{"compound": "Er2Cu2In", "space_group": "P4/mbm", "method": "r2SCAN", "Er 5d partial density of states at the Fermi level per eV per Er atom": 1.13, "Cu 3d partial density of states at the Fermi level per eV per Cu atom": 0.095, "In 5s partial density of states at the Fermi level per eV per In atom": 0.021, "In 5p partial density of states at the Fermi level per eV per In atom": 0.51}
{"compound": "Ca3Mg2Sb4", "space_group": "C2/m, No. 12", "system": "recoil-free γ-ray resonance absorption by antimony-121", "method": "r²SCAN+rVV10", "average Mössbauer isomer shift (IS) referenced to InSb [mm/s]": 0.90}